the gas-phase dissociative ionization e⁻ + Si(O)MeF → SiOF⁺ + CH3 + 2 e⁻ by B2GP-PLYP-D3(BJ)//ωB97X-D3(BJ) (remark: not checked against measurements) => thermochemical threshold at 0 K 13.73 eV
the gas-phase dissociative ionization e⁻ + IrS3 → IrS2 + S⁺ + 2 e⁻ by PBE0-D3(BJ)//ωB97X-D3(BJ) (remark: not checked against measurements) => thermochemical threshold at 0 K 14.31 eV
ionizing collision of an electron with a free MoI2 molecule producing MoI + I⁺ + 2e by r2SCAN-D4//ωB97X-D3(BJ) (remark: not checked against measurements; includes a large, rough spin-orbit shift) => thermochemical threshold at 0 K 13.00 eV
gas-phase DEA channel BH2(NCO) + e⁻ → BH2⁻ + NCO by r2SCAN-D4//ωB97X-D3(BJ) (remark: not checked against measurements; a ground state's spin is unsure) => thermochemical threshold at 0 K 5.24 eV
gas-phase ion-pair formation e⁻ + MoCpH2 → MoH2⁺ (rearranged) + Cp⁻ + e⁻ by CCSD(T)//ωB97X-D3(BJ) (remark: not checked against measurements) => thermochemical threshold at 0 K 8.80 eV
the gas-phase dissociative electron attachment e⁻ + OsOF3 → OsF3⁻ + O by r2SCAN-D4//ωB97X-D3(BJ) (remark: not checked against measurements) => thermochemical threshold at 0 K 3.34 eV
dissociative electron capture by MnO to give Mn + O⁻ in the gas phase by PBE0-D3(BJ)//ωB97X-D3(BJ) (remark: not checked against measurements) => thermochemical threshold at 0 K 2.60 eV
gas-phase DEA channel AlCl3(CO) + e⁻ → AlCl3⁻ + CO by ωB97M-V//ωB97X-D3(BJ) (remark: not checked against measurements) => thermochemical threshold at 0 K -0.78 eV
gas-phase dissociative ionization e⁻ + InMe3(thf) → InMe2(thf)⁺ + CH3 + 2 e⁻, thf: tetrahydrofuran by r2SCAN-D4//ωB97X-D3(BJ) (remark: not checked against measurements) => thermochemical threshold at 0 K 7.42 eV
gas-phase dissociative electron attachment e⁻ + tBu-dad → (CH3)2CNCHCHNC(CH3)3 + CH3⁻, parent molecule: 1,4-di-tert-butyl-1,4-diazabutadiene by PBE0-D3(BJ)//ωB97X-D3(BJ) (remark: not checked against measurements) => thermochemical threshold at 0 K 2.69 eV
gas-phase dissociative electron attachment e⁻ + WF5(NHMe) → WF5 + NHMe⁻ by B2GP-PLYP-D3(BJ)//ωB97X-D3(BJ) (remark: not checked against measurements) => thermochemical threshold at 0 K 3.07 eV
TaF2(OH)⁻ formation by electron attachment to gas-phase TaF3(OH) with loss of a neutral fluorine atom by ωB97M-V//ωB97X-D3(BJ) (remark: not checked against measurements) => thermochemical threshold at 0 K 5.24 eV
gas-phase dissociative electron attachment e⁻ + ZrCpMe → ZrCp + CH3⁻ by ωB97M-V//ωB97X-D3(BJ) (remark: not checked against measurements; a ground state's spin is unsure) => thermochemical threshold at 0 K 3.05 eV
gas-phase ion-pair formation e⁻ + Hf(NMe2)3(OMe) → Hf(NMe2)2(OMe)⁺ + NMe2⁻ + e⁻ by r2SCAN-D4//ωB97X-D3(BJ) (remark: not checked against measurements) => thermochemical threshold at 0 K 8.89 eV
gas-phase dissociative ionization e⁻ + BMe(OtBu) → BMe + OtBu⁺ (rearranged) + 2 e⁻ by CCSD(T)//ωB97X-D3(BJ) (remark: not checked against measurements) => thermochemical threshold at 0 K 10.60 eV
dissociative electron ionisation of an isolated ScH3 molecule into ScH2⁺, atomic hydrogen and 2 outgoing electrons by PBE0-D3(BJ)//ωB97X-D3(BJ) (remark: not checked against measurements; a ground state's spin is unsure) => thermochemical threshold at 0 K 9.58 eV
the gas-phase dissociative ionization e⁻ + MgCpH → MgCp + H⁺ + 2 e⁻ by CCSD(T)//ωB97X-D3(BJ) (remark: not checked against measurements) => thermochemical threshold at 0 K 16.62 eV
gas-phase ion-pair formation e⁻ + TiCpBr → TiBr⁺ + Cp⁻ + e⁻ by CCSD(T)//ωB97X-D3(BJ) (remark: not checked against measurements) => thermochemical threshold at 0 K 10.09 eV
gas-phase dissociative electron attachment e⁻ + GeCl3(dmp) → GeCl2(dmp) + Cl⁻, dmp: 3-dimethylaminopropyl by ωB97M-V//ωB97X-D3(BJ) (remark: not checked against measurements) => thermochemical threshold at 0 K 0.19 eV
gas-phase ion-pair formation e⁻ + CH2FCH=CH2 → allyl⁺ + F⁻ + e⁻, parent molecule: 3-fluoropropene, allyl: allyl radical by r2SCAN-D4//ωB97X-D3(BJ) (remark: not checked against measurements) => thermochemical threshold at 0 K 8.93 eV
electron-impact ion-pair formation from gas-phase Ir(CO)2(NO) producing Ir(CO)2⁻ and NO⁺ by ωB97M-V//ωB97X-D3(BJ) (remark: not checked against measurements) => thermochemical threshold at 0 K 9.42 eV
gas-phase dissociative ionization e⁻ + Ta(NEtMe) → Ta⁺ + NEtMe + 2 e⁻ by ωB97M-V//ωB97X-D3(BJ) (remark: not checked against measurements; an atom's spin-orbit lowering may be too small) => thermochemical threshold at 0 K 11.08 eV
gas-phase dissociative electron attachment e⁻ + RhCp(PMe3) → Rh(PMe3)⁻ + Cp by r2SCAN-D4//ωB97X-D3(BJ) (remark: not checked against measurements; a ground state's spin is unsure) => thermochemical threshold at 0 K 2.59 eV
gas-phase dissociative ionization e⁻ + AlCl(OEt) → AlCl⁺ + OEt + 2 e⁻ by PBE0-D3(BJ)//ωB97X-D3(BJ) (remark: not checked against measurements; a structure keeps a stray imaginary mode) => thermochemical threshold at 0 K 11.86 eV